First-principles data

Formula, Case, Method, Remark, Result
N2 on Cl/Ir(111) at an Cl precoverage of 7.8 atoms/nm², 1.03 nm² cell, RPBE//rev-vdW-DF2, "the same calculation in rev-vdW-DF2 missed its lab check on clean surfaces; the layer rearranges into a higher form than its reference, and a lower one may exist; the search may have missed a lower arrangement of the layer", adsorption energy (negative if bound) 0.43 eV; change in adsorption energy from the clean surface (positive if weaker) 0.60 eV
SiH2I2 adsorbed on the Si-terminated CoSi2(111) surface pre-covered by 5.4 Co nm⁻², 1.12 nm² cell, optB88-vdW//rev-vdW-DF2, the same calculation in rev-vdW-DF2 missed its lab check on clean surfaces; an adsorbed state may be short-lived; it may split as it lands, adsorption energy (negative if bound) -2.79 eV
CH3CH2I adsorbed on Ru(0001) precovered with 3.1 Me-amd per nm², "1.59 nm² cell, Me-amd: N,N'-dimethylacetamidinate", rev-vdW-DF2, this method missed its lab check on clean surfaces, adsorption energy (negative if bound) -0.60 eV